Simulation summary

Within rev-vdW-DF2, an isolated Pd adatom on H-covered Si(111) (H bound 1:1 to the top-layer Si atoms) (surface reaction allowed) (remark: the same calculation in r2SCAN+rVV10 missed its lab check; it reacts with the surface, and a lower structure may well be missing) is found to have a binding energy against the free atom (positive if bound) of 3.03 eV.

Within HSE06+D3(BJ)//r2SCAN+rVV10, a single Ir adatom on α-cristobalite SiO2(101) with 2.4 OSiMe3 and 2.4 OH per nm² (unreacted adsorbed state) (remark: the same calculation in r2SCAN+rVV10 missed its lab check; may include a change of the surface itself; an atom lies within the surface; rests on an intact structure that is metastable against reacting with the surface) is found to have a binding energy against the free atom (positive if bound) of 1.66 eV.

a single Pd adatom on bare TiN(100) (unreacted with the surface) was studied in PBEsol (remark: the same calculation in r2SCAN+rVV10 missed its lab check), where its binding energy against the free atom (positive if bound) equals 2.82 eV.